DFT results

When Cd₂InN (R3̄m) (cell parameters taken from Mg₂InN) is calculated with DFT-PBEsol, the density of states within about 0.2 eV of the Fermi level is 0.412 states/eV per atom, the mean Fermi velocity is 4.730 10⁵ m/s, the Drude plasma energy (mean over directions) is 5.309 eV, the Drude plasma energy (in the basal plane) is 5.960 eV, the resistivity times mean free path, ρλ (mean over directions) is 14.17 10⁻¹⁶ Ω m² and the resistivity times mean free path, ρλ (in the basal plane) is 11.64 10⁻¹⁶ Ω m².
When Sr3N2 (C2/m) is calculated with optPBE-vdW, the volume is 21.8 Å³ per atom.